A two-dimensional crystal of ReSTe was studied in GGA-PBE, where its mean distance to the nearest neighbour equals 2.516 Å, its height between the outermost atoms equals 3.526 Å, its lattice constant a equals 3.261 Å and its mean distance from the Re site to its 6 nearest neighbours equals 2.590 Å.

trigonal Ti2C in R-3m (biaxial ε∥ = -1.5%, (10-10) plane) was studied in MACE-MPA-0 (machine-learned potential), where its energy relative to the unstrained cell equals 5.388 meV/atom and its mean in-plane stress, positive in tension equals -4.460 GPa.

Within GGA-PBE, trigonal Sn2Ge5C in P3m1 is found to have a density of states within about 0.2 eV of the Fermi level of 0.248 states/eV per atom.

Within PET-MAD-S 1.6 (machine-learned potential), LaCuOS in P4/nmm (-1.5% uniaxial strain along [110]) is found to have an energy relative to the unstrained cell of 1.418 meV/atom and a uniaxial stress, positive in tension of -1.805 GPa.

rhombohedral SnSi5C6 in R3 (biaxial ε∥ = +1.6%, (0001) plane) was studied in PBE+D3(BJ), where its hole mass (harmonic mean over directions) equals 0.616 m_e.

orthorhombic NbScH2 in Pmmm was studied in GGA-PBEsol, where its density of states within about 0.2 eV of the Fermi level equals 0.461 states/eV per atom.

monoclinic ordered SiS0.5Se1.5 in C2 was studied in GGA-PBEsol, where its mean distance from the Si site to its 4 nearest neighbours equals 2.256 Å.

InPb2N in P63/mmc (on the lattice of InSn2N) was studied in GGA-PBE, where its mean distance to the nearest neighbour equals 2.685 Å and its mean distance from the Pb site to its 3 nearest neighbours equals 2.469 Å.

Within DFT-LDA, rhombohedral ordered TiTa0.5Nb0.5N2 in R3m (biaxial ε∥ = -0.8%, (0001) plane) is found to have a theoretical band gap of 0.00 eV.

trigonal NiPO4 in P3_121 was studied in GGA-PBE, where its largest spin moment on one atom equals 1.886 μB.

Within AM05, monoclinic Ta2PSbS2 in Cm is found to have a volume of 18.6 Å³ per atom.

Within GGA-PBE, trigonal ZnSiN2 in P3m1 is found to have a mean electron effective mass of 0.21 electron masses.

Ta3VS10 in P4mm (at 4 GPa) was studied in GGA-PBE, where its density of states within about 0.4 eV of the Fermi level equals 0.483 states/eV per atom and its spin polarisation near the Fermi level equals 7.16 %.

Within PET-OMAD-S (machine-learned potential), orthorhombic NbTaO5 in Pmc2_1 (biaxial ε∥ = -0.75%, (001) plane) is found to have a volume of 17.2 Å³ per atom.

Ni6AuCu2Sn3 in P-3m1 (+2% biaxial strain in the (0001) plane) was studied in LAK, where its theoretical band gap equals 0.00 eV.

rhombohedral Ta2NbTi2C5 in R3m (biaxial ε∥ = +1%, (10-10) plane) was studied in MACE-MPA-0 (machine-learned potential), where its energy relative to the unstrained cell equals 4.199 meV/atom and its mean in-plane stress, positive in tension equals 6.111 GPa.